Within DFT (PBEsol), cubic Ba1 Cd1 Pt4 (space group F-43m) (remark: without LO-TO splitting) is found to have a highest zone-center phonon of 206 cm⁻¹.
Within MACE-MPA-0 (machine-learned potential), tetragonal Cs2 H4 Mg1 (space group I4/mmm) (biaxially strained by +2.4% in the (100) plane, cell otherwise fixed) is found to have an energy relative to the unstrained cell of 3.394 meV/atom and a mean in-plane stress, positive in tension of 1.082 GPa.
hexagonal Hf1 Ni1 P1 (space group P-6m2) was studied in DFT-LDA, where its computed band gap equals 0.00 eV.
monoclinic Cd1 Hg1 S3 Se1 Zn2 (space group Pm) (+2.4% equibiaxial strain in (001)) was studied in HSE06 hybrid DFT, where its longest distance from Cd to its first shell of neighbours equals 2.590 Å and its strain normal to the (001) plane equals -2.181 %.
rhombohedral Ge1 Sr2 Zn3 (space group R-3m) was studied in SevenNet-l3i5 (machine-learned potential) (remark: doubtful: it relaxed to a cell whose proportions differ from the given one's by over 8%), where its volume equals 23.1 Å³ per atom.
Within BEEF-vdW, tetragonal Al2 Rh1 Ru1 (space group P4/mmm) (remark: without LO-TO splitting) is found to have a highest zone-center phonon of 338 cm⁻¹.
tetragonal Ag1 Cu1 In2 Se4 (space group I-4) (under +4.5% shear between [001] and [100]) was studied in r2SCAN meta-GGA (remark: without LO-TO splitting), where its highest zone-center phonon equals 212 cm⁻¹.
cubic Hf2 Ir1 Pd1 (space group Fm-3m) was studied in r2SCAN+rVV10, where its computed band gap equals 0.00 eV.